Calculated properties

* Ti migration along the hcp Ru (20-21)[1-210] symmetric tilt GB: RPBE (remark: the same calculation in r2SCAN missed its lab check) E_m of the substitutional Ti–Ru vacancy pair along [1-210] 1.68 eV, E_m of the substitutional Ti–Ru vacancy pair along [10-1-4] 2.97 eV